* BaIrInSn (R3m, no. 160), Ir-193 Mossbauer data: r2SCAN meta-GGA quadrupole splitting ΔEQ of Ir 3.03 mm/s, EFG Vzz (Ir) 19.6 ×10²¹ V/m², asymmetry parameter η of the Ir EFG tensor 0.00
* ZnAu2F8 (P21/c, no. 14), Au-197 Mossbauer data: r2SCAN meta-GGA quadrupole splitting ΔEQ of Au -2.77 mm/s, EFG Vzz (Au) -26.1 ×10²¹ V/m², asymmetry parameter η of the Au EFG tensor 0.09
* SrMg9Ir2 (I41/amd, no. 141), Ir-193 Mossbauer data: r2SCAN meta-GGA quadrupole splitting ΔEQ of Ir -1.10 mm/s, EFG Vzz (Ir) -6.57 ×10²¹ V/m², asymmetry parameter η of the Ir EFG tensor 0.72
* Mg8Ir2Au (C2/m, no. 12), Au-197 Mossbauer data: r2SCAN meta-GGA quadrupole splitting ΔEQ of Au 1.94 mm/s, EFG Vzz (Au) 15.9 ×10²¹ V/m², asymmetry parameter η of the Au EFG tensor 0.99
* Cu2AgAu2Zn2 (C2/m, no. 12), Au-197 Mossbauer data: r2SCAN meta-GGA quadrupole splitting ΔEQ of Au -0.11 mm/s, EFG Vzz (Au) -0.93 ×10²¹ V/m², asymmetry parameter η of the Au EFG tensor 0.73
* IrAgZn4 (C2/m, no. 12), Ir-193 Mossbauer data: r2SCAN meta-GGA quadrupole splitting ΔEQ of Ir 2.63 mm/s, EFG Vzz (Ir) 15.0 ×10²¹ V/m², asymmetry parameter η of the Ir EFG tensor 0.93
* ScAuSi (P-62m), 197Au Mössbauer spectrum: r2SCAN meta-GGA quadrupole splitting ΔEQ of Au -1.17 mm/s, EFG Vzz (Au) -9.85 ×10²¹ V/m², asymmetry parameter η of the Au EFG tensor 0.89
* Rb2Au2TiS4 (P42/mcm, no. 132), Au-197 Mossbauer data: r2SCAN+rVV10 quadrupole splitting ΔEQ of Au -1.18 mm/s, EFG Vzz (Au) -11.0 ×10²¹ V/m², asymmetry parameter η of the Au EFG tensor 0.25